Computed values

Ge(100)-(2×1) fully covered by SH–Ge–Ge–H dimers, all oriented the same way within the row, etch step (*Ge)2(*GeH)Ge(SH) + HBr(g) → (*Ge)2(*GeH)GeBr + H2S(g) (HBr replacing SH), Ge with initial-state bonds to S at 2.27 Å and to Ge at 2.45, 2.46 and 2.51 Å, 2.27 Å bond cleaving, in a 1.28 nm² cell; r²SCAN+rVV10; vibrational zero-point correction to ΔE‡ with respect to the pre-reaction adsorption complex 0.02 eV; ZPE correction to ETS (referenced to the separated reactants) 0.06 eV; vibrational zero-point correction to ΔE_ads of the unreacted molecule 0.04 eV; zero-point energy correction to the reaction energy from separated reactants to separated products 0.01 eV
chlorinated α-Al2O3(0001) with 5.1 on-top Cl and 5.1 bridging OH per nm², reaction O-H* + ZrCp(NMe2)3 → O-Zr(C5H5)(NMe2)2* + HNMe2 (first ligand exchange), lateral cell area of 1.37 nm²; r²SCAN+rVV10 (remark: the saddle covers only a later part of the step); zero-point-energy correction to Ea (intermediate as reference) -0.04 eV; zero-point correction to ETS, with the separated reactants as the zero of energy 0.07 eV